First-principles data

Crystal  Space group  Case  Method  Remark  Result
HfSiO4  I41/amd  interstitial H, net spin 1 μB at charge 0 and 0 μB at charge -1  DFT-r2SCAN  one charge is never the lowest (negative U); this method missed its lab check  acceptor ionization energy (0/-1) 2.61 eV; (0/-1) charge transition level below the CBM 3.38 eV
Si(110), with one H on each top Si atom, then modified (added H: 4.8 per nm²)  -  recoil ejection of SiH3 from the surface, SiH3 group with 1 Si–Si back-bond and its Si at 0.97 Å below the outermost atom, launched as a whole along the outward normal, 1.25 nm² surface cell, T = 0 K  HSE06 on r2SCAN geometries  the same calculation in r2SCAN missed its lab check on differences between elements' cohesive energies  energy required to fully detach neutral SiH3 without re-optimisation of either fragment 2.91 eV
beta-N4Si3  P6_3/m, no. 176  O_i–C_N, minimum-energy configuration at every charge state  DFT-r2SCAN  not checked against measurements  lowest eigenvalue of the elastic dipole tensor in charge state -1, with the Fermi level at the VBM (positive for lattice expansion) -0.2 eV; middle eigenvalue of the elastic dipole tensor, charge state -1, EF at the valence band maximum (positive for lattice expansion) 6.8 eV; highest elastic dipole principal value for the defect with charge -1, Fermi level at the top of the valence band (expansion positive) 13.9 eV
cubic In2O3  -  N_i, charge 0, spin 1/2, about C1 symmetry, nucleus: O with 4 In at 2.13 to 2.24 Å, 2.88 Å from the atom with the most spin  PBEsol on HSE06 geometries  -  ¹⁷O isotropic hyperfine coupling constant -5.22 MHz; b(¹⁷O) in A∥ = a + 2b -3.65 MHz; ¹⁷O nuclear quadrupole coupling e²Qq/h 1.53 MHz; integrated spin magnetization in the atom's Voronoi volume 0.021 electrons
baddeleyite-type HfO2  -  Ag_i  DFT-HSE06  a lower state may be missing; the carriers may be the host's own; this method missed its lab check on levels  E_ZPL (electron capture, initial charge +2) 4.14 eV; relaxation energy E_rel (electron capture, initial charge +2) 1.51 eV; average phonon energy for electron capture in charge state +2 60 meV; classical barrier for nonradiative electron capture in the +2 charge state 1.14 eV; PL peak position for radiative electron capture by the +2 charge state 2.63 eV; photoluminescence linewidth at 300 K for recombination of a conduction-band electron with the defect in charge state +2 0.78 eV
polar orthorhombic (Pca21) ZrO2 with Gd on 6.25% of the cation sites and compensating vacancies on 1.56% of the O sites  -  stress-free, one quasi-random Zr30Gd2O63 cell  DFT-PBEsol  -  mean static relative permittivity at constant strain 27.7; static dielectric constant for E ∥ a (long axis), clamped cell 22.5; b-axis static k value at fixed strain 28.8; static relative permittivity εr along the polar c-axis at constant strain 31.8
the aqueous equilibrium [Pd(NH3)2(H2O)2]²⁺ + NH3 ⇌ [Pd(NH3)3(H2O)]²⁺ + H2O  -  -  r2SCAN-D4/SMD//B3LYP-D4 with no outer waters  the same calculation in ωB97M-V/SMD missed its lab check; the method's mean absolute error on like measurements is 8.8 log units  log10 of the association constant at 25 °C 12.0
CHCF_ads on iridium (111)  -  -  detailed balance with unit sticking on r2SCAN+rVV10//rev-vdW-DF2  the same calculation in rev-vdW-DF2 missed its lab check on binding energies  log₁₀ of the desorption rate coefficient in s⁻¹ at 200 °C -25.8; log₁₀ of the desorption rate coefficient in s⁻¹ at 300 °C -18.3; log₁₀ of the desorption rate coefficient in s⁻¹ at 400 °C -13.0